monoclinic CaV2O6 (C2/m, no. 12)
functional: DD-r2SCANH
calculated energy band gap: 5.70 eV

monoclinic Cu2CdSiSe3S (Cm, no. 8)
functional: HSE06 hybrid DFT
calculated energy band gap: 1.68 eV

tetragonal Sr3Ta2O8 (I41/a, no. 88)
functional: G0W0 with spin-orbit coupling
calculated energy band gap: 6.41 eV

tetragonal ordered In0.5Al0.5Sb (I-42d, no. 122)
functional: HSE06 hybrid DFT
calculated energy band gap: 1.26 eV

Sr6YSc(BO3)6 (R-3)
functional: DD-RSH-CAM with spin-orbit coupling
calculated energy band gap: 8.69 eV

orthorhombic Fe10OF19 (Amm2, no. 38)
functional: r2SCAN+U
calculated energy band gap: 0.47 eV

orthorhombic AgTe5 (Cmcm, no. 63)
functional: r2SCAN+rVV10
calculated energy band gap: 0.00 eV

B1 AlN
functional: HSE06 hybrid DFT
calculated energy band gap: 6.14 eV
measured: AlN (phase not stated): band gap = 6.2 eV (298 K, second group's measurement, ±0.1 eV, optical absorption)

wurtzite GaAs (P63mc)
functional: HSE06 hybrid DFT
calculated energy band gap: 1.44 eV
measured: GaAs (phase not stated): band gap = 1.42 eV (298 K, direct, intrinsic)

orthorhombic ScInTe3 (Cmc21, no. 36)
functional: HSE06 hybrid DFT
calculated energy band gap: 1.30 eV

triclinic GaS2 (P-1, no. 2)
functional: r2SCAN+D4
calculated energy band gap: 1.41 eV

orthorhombic Na2PdO2 (Immm, no. 71)
functional: HSE06+D3
calculated energy band gap: 3.24 eV

SbO(AsO4) (P212121)
functional: HSE06 hybrid DFT
calculated energy band gap: 3.97 eV

YAlSe3 (Pnma)
functional: HSE06 hybrid DFT
calculated energy band gap: 1.38 eV

orthorhombic CsZnPO4 (Pnma, no. 62)
functional: r2SCAN+rVV10
calculated energy band gap: 4.79 eV

monoclinic Cs4Sb2O5 (Cm, no. 8)
functional: r2SCAN+rVV10
calculated energy band gap: 3.07 eV